Computed values

Compound  System  Method  Remark  Mean ΔE_rxn from zero up to this coverage [eV]  ΔEr averaged over the coverage interval starting at 1.1 nm⁻² and ending at this coverage [eV]
diamond(111), with one H on each top C atom, after replacing 4.6 H per nm² by F  reaction H(surface) + HF(g) → F(surface) + H2(g), 0.88 nm² supercell  HSE06//r²SCAN+rVV10  r2SCAN+rVV10 missed its lab check on metals  0.88  0.89